LaBa₂S₃ (P-3m1) by LDA → cell volume per atom 28 Å3/atom